r²SCAN predicts that an O atom (bonded to 2 In, 1 Ga and 1 Zn; 3.19 Å from the defect) at interstitial H (charge -1; as H on metal; nearest metals In at 1.9 Å, In at 2.0 Å, In at 2.2 Å, Zn at 2.9 Å and In at 3.5 Å) in amorphous In-Ga-Zn-O (In:Ga:Zn = 5:1:6) (remark: such values missed their lab check; a learned potential made the glass; usually not the lowest form at this charge; includes a lasting rearrangement of the glass) has a ¹⁷O NMR quadrupolar coupling parameter C_Q of -2.49 MHz and a ηQ of 0.37.
LAK on r2SCAN geometries gives β-Ga2O3:W (C2/m) with [W] = 1.6×10²¹ cm⁻³ (4.17% of the Ga sites) (dopants: neutral and periodic, site neighbors: 6 O, lattice: undoped r2SCAN, site symmetry: m, SOC: off) (remark: the same calculation in HSE06 missed its lab check; dopant states pin the Fermi level, so the carrier count is an estimate) a m*_opt along a (rigid-band model of the undoped host at the same electron density) of 0.306 m₀, an optical effective mass along b of the undoped host in the rigid-band approximation at the same electron concentration of 0.305 m₀ and an optical effective mass perpendicular to the ab plane of the undoped host in the rigid-band approximation at the same electron concentration of 0.297 m₀.
DD-PBE0 predicts that F-doped amorphous In-Zn-O (one F_O, In:Zn = 2:1) (in place of an O atom that was bonded to four In atoms at 2.13, 2.17, 2.18 and 2.24 Å) (remark: a learned potential made the glass; not checked against measurements; one site in one model; includes a lasting rearrangement of the glass) has a (+1/−1) CTL below the CBM of -1.24 eV.
PBEsol predicts that BaCu2Sb2 (P4/nmm) (r2SCAN lattice parameters and atomic positions) has a ρλ along the a axis at constant λ of 14.9 ×10⁻¹⁶ Ω m², a ρ₀λ product along c (constant mean free path approximation) of 51.1 ×10⁻¹⁶ Ω m² and a resistivity-mean free path product ρλ in the constant-λ approximation (from the orientationally averaged conductivity) of 19.5 ×10⁻¹⁶ Ω m².
r2SCAN+rVV10 gives α-cristobalite SiO2(101) (4.9 single silanols per nm²) with adsorbed SiHCl3 (adsorbed as the whole molecule, 0.61 per square nanometre) a deformation energy of the surface of 0.04 eV, a deformation energy of the adsorbate of 0.01 eV, an adsorbate-surface interaction energy E_int at the adsorbed geometry of -0.47 eV, a dispersion component of the adsorption energy from the nonlocal correlation functional of -0.25 eV, a ΔZPE_ads of 0.02 eV and a largest harmonic wavenumber of the adsorbed species of 2352 cm⁻¹.
PBE0-D3(BJ)//ωB97X-D3(BJ) predicts that the gas-phase dissociation GaH(AsH3) → Ga(AsH3) + H (remark: not checked against measurements) has a 0 K bond dissociation energy of 2.68 eV.
ωB97M-V//ωB97X-D3(BJ) gives gaseous HfCl3(C2H4) (name: trichloro(ethylene)hafnium) (remark: not checked against measurements) an electron affinity (adiabatic) of 2.46 eV.
HSE06 (relaxed in HSE06) gives interstitial H in a-InGaZnO4 at a reduced density of 4.75 g/cm³ (168-atom model no. 7) (remark: a learned potential made the glass; the activation energy is too high, to judge by measurements) a percolation barrier for migration, referenced to the deepest site, charge +1 of 1.66 eV.
ωB97M-V/C-PCM//B3LYP-D4 predicts that the aqueous cleavage of the Si-Ge bond of Si(GeH3)2(OH)-GeH3 (a cluster model of SiGe) by HF (3 further explicit waters, etchant at 1 mol/L, associative path) (remark: this method missed its lab check) has a free energy of the pre-reaction complex with respect to the isolated reactants at 25 °C of 26.5 kJ mol⁻¹, a G_rel of the 1st intermediate (adduct, T = 25 °C, referenced to separated reactants) of 69.3 kJ mol⁻¹, a free energy of the second transition state (Si–Ge bond breaking) relative to the isolated reactants at 25 °C of 85.5 kJ mol⁻¹, a free energy of intermediate 2, with the bond cleaved and a new group on the centre, relative to the isolated reactants at 25 °C of 80.1 kJ mol⁻¹ and a relative free energy of the product complex (PC) at 25 °C, with the sum of the isolated reactants set to zero of -64.0 kJ mol⁻¹.
r2SCAN + Landauer transport predicts that tin on the Al sublattice at the Σ3 (112)[1-10] symmetric tilt grain boundary in RuAl with the CsCl structure (2.29 solute atoms/nm²) (remark: this method missed its lab check on pure metals' clean boundaries; may not be converged) has an excess specific resistance relative to the clean boundary of -0.028 fΩ m², a specific resistance (resistance × area) of 0.627 fΩ m², a mean probability of electron backscattering at the interface of 46.2 % and an areal Landauer conductance of 0.7363 ×10¹⁵ S/m².
r²SCAN predicts that CoSi2 (Fm-3m) (fluorite lattice, stretched by the same strain in all directions in the (110) plane, thickness free to change) (remark: past the first instability in r2SCAN) has an average in-plane true stress at 14% biaxial strain of 22.8 GPa, an average in-plane true stress at 14.5% biaxial strain of 22.0 GPa, an average in-plane true stress at 15% biaxial strain of 21.5 GPa and an average in-plane true stress at 16% biaxial strain of 20.2 GPa.
RPBE on rescaled r2SCAN geometries gives the O-O pair (O off-centre on a vacant Ni site) in NiAl (Pm-3m) (CsCl type structure, 108-site supercell, 4.14 Å apart, on lattice sites 4.96 Å apart, sharing 1 host neighbour, each O beside 4 Al and 1 Ni) (remark: not checked against measurements; may include binding to the vacancy beside O; the interaction reaches far, so further shells and periodic images may matter) a pair binding energy (positive when binding is favorable) of 0.196 eV.
optB88-vdW//r2SCAN+rVV10 gives the reaction Hf(MeCp)2Me2 → Hf(MeCp)2Me* + Me* (opening one of the surface's Si-Si bonds; Hf(MeCp)2Me2 = dimethylbis(methylcyclopentadienyl)hafnium) on Si(100)-(2×1), with one H on each dimer atom (1.18 nm² cell) (remark: not checked against measurements; a structure isn't fully relaxed) an energy of the adsorbed products relative to the separated reactants of -0.59 eV.
harmonic transition-state theory on optB88-vdW//rev-vdW-DF2 predicts that MoO2Br2* → MoO2Br* + Br* on Mo(321) (remark: the same calculation in rev-vdW-DF2 missed its lab check on barriers; it probably has a faster way to split; only an estimate, as no saddle converged) has a log₁₀ of the forward rate constant kf (s⁻¹) at 200 °C of 11.1, a log₁₀ of the forward rate constant kf (s⁻¹) at 300 °C of 11.4, a log₁₀ of the forward rate constant kf (s⁻¹) at 400 °C of 11.6, a 300 °C reverse rate constant per site at unit coverages, log10(k/s⁻¹) of 5.9 and a common logarithm of the reaction probability per molecule striking the surface from the gas at 300 °C of 0.0.
r2SCAN-D4//ωB97X-D3(BJ) gives the gas-phase ion-pair formation e⁻ + PhNMe2 → C7H8N⁺ (SMILES C[N]c1ccccc1) + CH3⁻ + e⁻ (parent molecule: N,N-dimethylaniline) (remark: not checked against measurements) a thermochemical threshold Eth(0 K) of 10.43 eV.
one-shot HSE06 on r2SCAN+rVV10 orbitals and geometries predicts that a free-standing (-111) film of 4 cation layers cut from monoclinic (P21/c) Hf0.5Zr0.5O2 (Hf and Zr in alternate planes, bare) (remark: this method missed its lab check; the k-mesh can miss a band edge) has an ionisation energy from the bulk band edge (mean of both faces) of 7.94 eV.
PBEsol gives silicon-doped HfO2, antipolar orthorhombic phase (Pbca), dopant concentration 6.25% of cation sites (-2% biaxial strain relative to the polar phase's (001) plane, lowest-energy orientation for this phase, one Hf30Si2O64 SQS cell) (remark: not checked against measurements) an energy above the polar Pca2_1 film of -5.1 meV per formula unit.
transition-state theory on HSE06-D3(BJ)//r2SCAN+rVV10 gives Mo(C6H6)2 adsorbed on amorphous Si3N4 film surface with NH2 and NH site densities of 4.3 and 4.3 nm⁻², respectively (1.16 nm² supercell) (remark: not checked against measurements; a structure isn't fully relaxed; one patch of a glass that a learned potential made; the slab has a lower form) an activation energy of non-dissociative desorption at 250 °C (Arrhenius) of 0.82 eV, a log10 k_des (k_des in s⁻¹) for desorption of the intact molecule at 150 °C of 7.0, a log10 k_des (k_des in s⁻¹) for desorption of the intact molecule at 250 °C of 8.8, a log10 k_des (k_des in s⁻¹) for desorption of the intact molecule at 350 °C of 10.1 and a log10 k_des (k_des in s⁻¹) for desorption of the intact molecule at 450 °C of 11.0.
HSE06 on r2SCAN+rVV10 geometries gives La-doped wurtzite Al0.75Sc0.25N with La on 16.7% of cation sites ((0001) film, 0% biaxial strain, one Al28Sc12La8N48 SQS, lowest-barrier unconstrained switching path found, 48 f.u.) a computed E_gap (at the transition state) of 3.16 eV.
HSE06 on r2SCAN geometries predicts that an O atom (bonded to 1 In, 1 Ga and 1 Zn at 1.87 to 2.20 Å) in amorphous In-Ga-Zn-O (In:Ga:Zn = 1:2:1) (pristine, quenched model 1) (remark: such values missed their lab check; a learned potential made the glass) has a ¹⁷O NMR quadrupolar coupling parameter C_Q of 4.74 MHz.
ωB97M-V/SMD//B3LYP-D4 with no outer waters predicts that [SnCl2(OH)]- in aqueous media (S = 0 state in trigonal-pyramidal geometry) has a highest occupied MO energy of -8.642 eV, an E_LUMO (possibly a diffuse state) of 0.825 eV, a solvation free energy (continuum model) of -218.7 kJ mol⁻¹ and a dipole moment relative to the centre of mass of 4.88 D.
r2SCAN+rVV10 gives one H2O molecule in amorphous hydrogenated silicon carbonitride (a-SiCN:H) containing 39 at.% hydrogen (Si36N22C28H54 model) (bottleneck of one cell, centre to nearest atom in the undisturbed glass: 2 Å, closest contact: H–H 1.92 Å, transition state) (remark: the glass is a bond-switching model; for the intact gas, which may also react with the glass) a rigid-host harmonic ω_max of the guest of 3860 cm⁻¹, a 2nd highest guest harmonic frequency in the frozen-host approximation of 3750 cm⁻¹, a 3rd largest harmonic wavenumber of the guest species with the host immobilized of 1580 cm⁻¹, a 4th largest harmonic wavenumber of the guest species with the host immobilized of 380 cm⁻¹, a 5th largest harmonic wavenumber of the guest species with the host immobilized of 320 cm⁻¹ and a 6th largest harmonic wavenumber of the guest species with the host immobilized of 210 cm⁻¹.
PBE0-D3(BJ)//ωB97X-D3(BJ) predicts that the reaction GeH3(NH2)(g) + e⁻ → GeH3⁻(g) + NH2(g) (remark: not checked against measurements) has a thermochemical threshold Eth(0 K) of 1.86 eV.
r2SCAN+rVV10 gives EtSH adsorbed on diamond(100)-(2×1), with one H on each dimer atom (adsorbed as the whole molecule, 0.99 per square nanometre) a deformation energy of the surface of 0.00 eV, a deformation energy of the adsorbate of 0.00 eV, an adsorbate-surface interaction energy E_int at the adsorbed geometry of -0.33 eV and a dispersion component of the adsorption energy from the nonlocal correlation functional of -0.24 eV.
a collision-limit estimate on PBE0-D3(BJ) gives the gas-phase reaction YCp3(OMe2) → YCp3 + Me2O (remark: not checked against measurements; at the collision or kT/h limit) an upper limit of log10 k∞ (k∞ in s⁻¹) at 200 °C of 13.0 and an upper limit of log10 k∞ (k∞ in s⁻¹) at 300 °C of 13.1.
r2SCAN+rVV10 predicts that a substrate-free HfO2 film 4 cation layers thick, cut parallel to the (001) plane of the monoclinic P21/c crystal (zero adsorbate coverage) (remark: not checked against measurements) has a layer-averaged cation Bader charge (cation layer 1 from the surface, mean of top and bottom) of 2.59 e and a layer-averaged cation Bader charge (cation layer 2 from the surface, mean of top and bottom) of 2.65 e.
transition-state theory on r2SCAN+rVV10 gives the reaction Hf-O + HCl → Hf-Cl + H-O of one molecule with one Hf-O bond in a-HfSiO4 (at one representative 2.11 Å Hf–O bond, attacked Hf coordinated by 6 O, leaving O by 1 Si and 2 Hf at 92° and 135° to that bond) (remark: not checked against measurements; a learned potential made the glass; the attacked bond doesn't fully break; no tunnelling or back reaction) a log10 of the pre-exponential factor in s⁻¹ at 25 °C, including the zero-point contribution of 13.2, a log10 of the pre-exponential factor in s⁻¹ at 400 °C, including the zero-point contribution of 13.3 and a log10 of the pre-exponential factor in s⁻¹ at 900 °C, including the zero-point contribution of 13.3.
detailed balance with unit sticking on r2SCAN+rVV10//rev-vdW-DF2 gives CH3NCH2 adsorbed on the Si-terminated HfSi(210) surface (b < c < a) (remark: the same calculation in rev-vdW-DF2 missed its lab check on binding energies) a log10 of the thermal desorption rate constant k_des in s⁻¹ at 200 °C of -0.5, a log10 of the thermal desorption rate constant k_des in s⁻¹ at 300 °C of 2.7 and a log10 of the thermal desorption rate constant k_des in s⁻¹ at 400 °C of 4.9.
r2SCAN+rVV10 predicts that a C atom (bonded to H, C and N; C-C 1.36 Å, C-N 1.38 Å) of intact adsorbed imidazole on (2×2)-O/Ru(0001) (0.25 ML, hcp hollow) (at a coverage of 0.99/nm²) has an interatomic distance between bonded C and H atoms of 1.08 Å and a Δz above the uppermost heavy atom of the adsorbate-free surface of 1.9 Å.
RPBE predicts that a cluster of 4 Cu atoms on the bare TiC(100) surface (no reaction with the surface) (remark: the same calculation in r2SCAN+rVV10 missed its lab check) has an energy of the heaped or upright form less the flat-lying form of 0.14 eV.
PBEsol on HSE06 geometries gives interstitial O neighboring a vacancy in α-Ge (at the measured lattice, charge -1, spin 1/2, about Cs symmetry, nucleus: Ge with 4 Ge at 2.45 to 2.49 Å, 4.3 Å from the atom with the most spin) (remark: probably depends on the cell's size; sensitive to the k-mesh) an integrated spin magnetization in the atom's Voronoi volume of 0.030 electrons.
r²SCAN predicts that interstitial Cl in Rh (Fm-3m) (lowest-energy site, Cl coordinated by 6 Rh) has a nearest Cl–Rh separation of 2.16 Å and a distance from Cl to the nearest ideal Rh lattice site of 1.90 Å.